crystal  case  functional  remark  result
phenol adsorbed on amorphous Al2O3 with 7.2 OH per nm²  molecularly adsorbed at 0.90 per nm²  r2SCAN+rVV10  one small patch, and a learned potential made the glass; the surface is metastable, as it has a lower form  deformation energy of the surface 0.30 eV; deformation energy of the adsorbate 0.09 eV; interaction energy of the deformed adsorbate and surface -1.58 eV; nonlocal dispersion term of the adsorption energy -0.42 eV
benzaldehyde adsorbed on dried amorphous SiO2, with strained, exposed Si and 1.4 free OH per nm²  molecularly adsorbed at 0.69 per nm²  r2SCAN+rVV10  one small patch, and a learned potential made the glass; the surface is metastable, as it has a lower form; at best metastable, as a reacted form is lower in r2SCAN+rVV10  deformation energy of the surface 1.06 eV; deformation energy of the adsorbate 0.16 eV; interaction energy of the deformed adsorbate and surface -2.70 eV; nonlocal dispersion term of the adsorption energy -0.40 eV
CF$_4$/Ir(111), clean surface  molecularly adsorbed at 0.98 per nm²  r2SCAN+rVV10  -  deformation energy of the surface 0.00 eV; deformation energy of the adsorbate 0.00 eV; interaction energy of the deformed adsorbate and surface -0.26 eV; nonlocal dispersion term of the adsorption energy -0.21 eV; zero-point energy change on adsorption 0.01 eV; highest harmonic wavenumber of the adsorbate 1242 cm-1
Si(OEt)4 adsorbed on hydroxylated wurtzite ZnO(10-10), with 3.0 terminal OH, 3.0 bridging OH and 3.0 H2O per nm²  molecularly adsorbed at 0.75 per nm²  r2SCAN+rVV10  -  deformation energy of the surface 0.08 eV; deformation energy of the adsorbate 0.07 eV; interaction energy of the deformed adsorbate and surface -1.14 eV; nonlocal dispersion term of the adsorption energy -0.61 eV
HfCp2Cl2 adsorbed on bare W(110)  molecularly adsorbed at 0.88 per nm²  r2SCAN+rVV10  at best metastable, as a reacted form is lower in r2SCAN+rVV10  deformation energy of the surface 0.13 eV; deformation energy of the adsorbate 1.36 eV; interaction energy of the deformed adsorbate and surface -3.77 eV; nonlocal dispersion term of the adsorption energy -1.12 eV
CF3COOH adsorbed on bare Cu2O(111)  coverage 0.81 per nm², intact  r2SCAN+rVV10  at best metastable, as a reacted form is lower in r2SCAN+rVV10  deformation energy of the surface 0.39 eV; deformation energy of the adsorbate 0.17 eV; interaction energy of the deformed adsorbate and surface -1.47 eV; nonlocal dispersion term of the adsorption energy -0.31 eV
O$_2$ at the β-Si$_3$N$_4$(0001) surface with F and NH densities of 6.0 and 6.0 per nm²  molecularly adsorbed at 0.67 per nm²  r2SCAN+rVV10  -  deformation energy of the surface 0.00 eV; deformation energy of the adsorbate 0.00 eV; interaction energy of the deformed adsorbate and surface -0.17 eV; nonlocal dispersion term of the adsorption energy -0.10 eV; zero-point energy change on adsorption 0.02 eV; highest harmonic wavenumber of the adsorbate 1620 cm-1
(3-aminopropyl)triethoxysilane adsorbed on 4H-SiC(0001), with one OH on each top Si atom  molecularly adsorbed at 0.56 per nm²  r2SCAN+rVV10  an idealized termination  deformation energy of the surface 0.61 eV; deformation energy of the adsorbate 0.09 eV; interaction energy of the deformed adsorbate and surface -1.94 eV; nonlocal dispersion term of the adsorption energy -0.67 eV
ZnEt2 adsorbed on bare InP(110)  coverage 0.68 per nm², intact  r2SCAN+rVV10  -  deformation energy of the surface 0.42 eV; deformation energy of the adsorbate 1.59 eV; interaction energy of the deformed adsorbate and surface -3.20 eV; nonlocal dispersion term of the adsorption energy -0.45 eV
ZrCp(NMe2)3 adsorbed on bare Pt(111)  molecularly adsorbed at 0.94 per nm²  r2SCAN+rVV10  -  deformation energy of the surface 1.07 eV; deformation energy of the adsorbate 1.63 eV; interaction energy of the deformed adsorbate and surface -6.28 eV; nonlocal dispersion term of the adsorption energy -1.49 eV
SF$_6$ adsorbate on the (110) face of fluorinated rutile TiO$_2$, 5.2 terminal F/nm² and 5.2 bridging F/nm²  molecularly adsorbed at 0.87 per nm²  r2SCAN+rVV10  the surface is metastable, as it has a lower form  deformation energy of the surface 0.00 eV; deformation energy of the adsorbate 0.00 eV; interaction energy of the deformed adsorbate and surface -0.27 eV; nonlocal dispersion term of the adsorption energy -0.21 eV
clean RuAl(110) with adsorbed NH  molecularly adsorbed at 1.00 per nm²  r2SCAN+rVV10  -  deformation energy of the surface 0.22 eV; deformation energy of the adsorbate 0.02 eV; interaction energy of the deformed adsorbate and surface -5.28 eV; nonlocal dispersion term of the adsorption energy -0.13 eV; zero-point energy change on adsorption 0.19 eV; highest harmonic wavenumber of the adsorbate 3481 cm-1
Pt(MeCp)Me3 adsorbed on Si0.5Ge0.5(100)-(2×1), with one H on each dimer atom  molecularly adsorbed at 0.82 per nm²  r2SCAN+rVV10  one random arrangement of the alloy  deformation energy of the surface 0.01 eV; deformation energy of the adsorbate 0.01 eV; interaction energy of the deformed adsorbate and surface -0.54 eV; nonlocal dispersion term of the adsorption energy -0.44 eV
Zr(NMe2)4 adsorbed on Si(100)-(2×1), with one Cl on each dimer atom  coverage 0.85 per nm², intact  r2SCAN+rVV10  the gap nearly closes, so it's sensitive to the cell and method; at best metastable, as a reacted form is lower in r2SCAN+rVV10  deformation energy of the surface 0.00 eV; deformation energy of the adsorbate 0.01 eV; interaction energy of the deformed adsorbate and surface -0.61 eV; nonlocal dispersion term of the adsorption energy -0.47 eV
C2H5OH(ads) on clean Co(0001)  molecularly adsorbed at 1.19 per nm²  r2SCAN+rVV10  -  deformation energy of the surface 0.08 eV; deformation energy of the adsorbate 0.03 eV; interaction energy of the deformed adsorbate and surface -0.89 eV; nonlocal dispersion term of the adsorption energy -0.29 eV
clean TiN(100) with adsorbed SiBr$_4$  molecularly adsorbed at 0.86 per nm²  r2SCAN+rVV10  partly dissociated, with a bond stretched by over 18%; at best metastable, as a reacted form is lower in r2SCAN+rVV10  deformation energy of the surface 1.47 eV; deformation energy of the adsorbate 5.29 eV; interaction energy of the deformed adsorbate and surface -9.44 eV; nonlocal dispersion term of the adsorption energy -0.75 eV; zero-point energy change on adsorption -0.02 eV; highest harmonic wavenumber of the adsorbate 449 cm-1
adsorbed CH$_3$ on an unsupported MoS$_2$ monolayer  molecularly adsorbed at 0.72 per nm²  r2SCAN+rVV10  the gap nearly closes, so it's sensitive to the cell and method  deformation energy of the surface 0.38 eV; deformation energy of the adsorbate 0.24 eV; interaction energy of the deformed adsorbate and surface -0.85 eV; nonlocal dispersion term of the adsorption energy -0.16 eV; zero-point energy change on adsorption 0.20 eV; highest harmonic wavenumber of the adsorbate 3151 cm-1
PH$_3$ on bare La$_2$O$_3$(0001) in its hexagonal polymorph  molecularly adsorbed at 0.83 per nm²  r2SCAN+rVV10  -  deformation energy of the surface 0.01 eV; deformation energy of the adsorbate 0.01 eV; interaction energy of the deformed adsorbate and surface -0.41 eV; nonlocal dispersion term of the adsorption energy -0.14 eV; zero-point energy change on adsorption 0.05 eV; highest harmonic wavenumber of the adsorbate 2427 cm-1
Pt(MeCp)Me3 adsorbed on hydroxylated rutile SnO2(110), with 4.7 terminal OH and 4.7 bridging OH per nm²  molecularly adsorbed at 0.78 per nm²  r2SCAN+rVV10  the gap nearly closes, so it's sensitive to the cell and method  deformation energy of the surface 0.02 eV; deformation energy of the adsorbate 0.01 eV; interaction energy of the deformed adsorbate and surface -0.72 eV; nonlocal dispersion term of the adsorption energy -0.52 eV
clean GaAs(110) with adsorbed NH$_2$  molecularly adsorbed at 0.74 per nm²  r2SCAN+rVV10  -  deformation energy of the surface 1.06 eV; deformation energy of the adsorbate 0.04 eV; interaction energy of the deformed adsorbate and surface -2.96 eV; nonlocal dispersion term of the adsorption energy -0.10 eV; zero-point energy change on adsorption 0.16 eV; highest harmonic wavenumber of the adsorbate 3610 cm-1
adsorbed CO$_2$ on clean Pnma NiSi(010), with b the shortest cell edge  molecularly adsorbed at 0.89 per nm²  r2SCAN+rVV10  the thin slab distorts; the surface is metastable, as it has a lower form  deformation energy of the surface 0.24 eV; deformation energy of the adsorbate 3.79 eV; interaction energy of the deformed adsorbate and surface -5.35 eV; nonlocal dispersion term of the adsorption energy -0.19 eV; zero-point energy change on adsorption 0.00 eV; highest harmonic wavenumber of the adsorbate 1759 cm-1
SiCl$_4$ adsorbed on OH-terminated amorphous Ta$_2$O$_5$ (4.7 OH nm⁻²)  molecularly adsorbed at 0.79 per nm²  r2SCAN+rVV10  one small patch, and a learned potential made the glass; the surface is metastable, as it has a lower form; at best metastable, as a reacted form is lower in r2SCAN+rVV10  deformation energy of the surface 0.01 eV; deformation energy of the adsorbate 0.00 eV; interaction energy of the deformed adsorbate and surface -0.64 eV; nonlocal dispersion term of the adsorption energy -0.45 eV; zero-point energy change on adsorption 0.01 eV; highest harmonic wavenumber of the adsorbate 614 cm-1
CH$_4$ adsorbed at the fluorinated (-111) face of monoclinic ZrO$_2$, 18.0 F per square nanometre  molecularly adsorbed at 0.75 per nm²  r2SCAN+rVV10  the surface is metastable, as it has a lower form  deformation energy of the surface 0.01 eV; deformation energy of the adsorbate 0.00 eV; interaction energy of the deformed adsorbate and surface -0.20 eV; nonlocal dispersion term of the adsorption energy -0.13 eV; zero-point energy change on adsorption 0.04 eV; highest harmonic wavenumber of the adsorbate 3154 cm-1
SiH(NMe2)3 adsorbed on bare Ti(0001)  molecularly adsorbed at 0.84 per nm²  r2SCAN+rVV10  the slab's magnetism is unchecked; the slab's magnetism is probably much exaggerated; at best metastable, as a reacted form is lower in r2SCAN+rVV10  deformation energy of the surface 0.46 eV; deformation energy of the adsorbate 0.90 eV; interaction energy of the deformed adsorbate and surface -2.47 eV; nonlocal dispersion term of the adsorption energy -0.75 eV